DFT results

Q: What does r²SCAN ΔSCF on r²SCAN+rVV10 geometries give for a V atom (in C3H8O3V; bonded to 3 O, and to O of the surface) of the adsorbed product of the step O-VO(OiPr)2* + H2O → O-VO(OH)(OiPr)* + iPrOH (earlier: VO(OiPr)3 binds at O-H and loses OiPr as iPrOH) on hydroxylated α-cristobalite SiO2(101) (single silanols, 4.9 OH/nm²) (adsorbate coverage of 0.61 per nm²) (remark: its lab check passed, but had no case like this; its calibration, in a metal, may not carry over; the product may have lower forms; less sure, as electrons probably drifted into a level that the hole pulls down; less sure for a transition metal in a compound)?
A: The binding energy Eb of the vanadium 2p3/2 level with respect to the vacuum level of the surface without adsorbates (calibrated to one measured line) is 523.18 eV.